## H$_2$ on the hydroxylated (111) surface of cubic bixbyite In$_2$O$_3$, 3.4 bridging OH nm⁻², intact molecule, surface coverage 0.56 nm^-2
r2SCAN+rVV10 results
shortest nonbonded distance from H of the adsorbed species to In of the substrate surface: 2.74 Å
largest change in d(H–H) from the free to the adsorbed molecule: 0.008 Å